DFT results

| compound | symmetry | measured | functional | remark | E_f [eV atom⁻¹] |
|---|---|---|---|---|---|
| CdTlF6 | R-3 | - | DFT-r2SCAN | - | -1.82 |
| Au2GeHgTe4 | I-42m, tetragonal | - | DFT-HSE06 | - | -0.13 |
| MoSi6TiZr | P2, monoclinic | - | vdW-DF-cx | doubtful: it includes the strain energy of another functional's geometry | -0.58 |
| TiRuCu2 | P4/mmm | - | OFR2 | - | -0.25 |
| AuBrCs2 | P4/mmm, tetragonal | - | WC | - | -1.04 |
| rutile TiO2 | P42/mnm | formation enthalpy = -225.7 kcal/mol (rutile) | DFT-PBEsol | - | -3.14 |
| Mg2CuSi2 | P4/mbm | - | mBEEF | - | -0.01 |
| AlIrZn2 | I-4m2 | - | r2SCAN+SOC | - | -0.42 |